First-principles data

P_N–Fe_Ga in gallium nitride (charge 0, spin 5/2, about C3v symmetry, nucleus: Ga with 4 N at 1.94 to 1.96 Å, 4.8 Å from the atom with the most spin) was studied in HSE, where its CQ(⁶⁹Ga) equals 5.05 MHz, its quadrupole asymmetry parameter equals 0.00, its Voronoi atomic spin population ρ equals 0.003 electrons, its s contribution to the site's PAW-sphere spin magnetisation equals 0.001 electrons and its net p-electron spin within the atom's projector augmented-wave sphere equals 0.002 electrons.